Calculated properties

Crystal; Symmetry; Theory; Directional harmonic mean hole mass ⟨1/mh*⟩⁻¹ [m₀]
hexagonal FrLuTe2; P6_3/mmc; r²SCAN; 0.411